DFT results

When P42/mnm MgF2(110) on P-4m2 InGaSb2(100) [zincblende (110)] is calculated with r2SCAN+rVV10, the work of separation is 0.616 J/m², the shortest distance across is 2.37 Å and the interface dipole is 0.376 eV.
We ran r2SCAN+rVV10 on RbDyO₂(0001) on a tetragonal GeO₂(100) substrate, fit 2 and found that its work of separation is 0.514 J/m², its shortest distance across is 3.00 Å and its interface dipole is -4.22 eV.
When a film of Cu₆Sn₅(110) on LiH(100) is calculated with r2SCAN+rVV10 with HSE06 band edges (remark: this method failed a lab check: a barrier's change between two metals on one substrate), the electron barrier is 2.13 eV and the hole barrier is 1.83 eV.
When the SrTiO₃–CaSnO₃ heterointerface on SrTiO₃(001) is calculated with a dielectric-dependent hybrid + SOC (remark: this method failed a lab check: barrier for electrons), the electron barrier from the first layer into the second is 0.633 eV.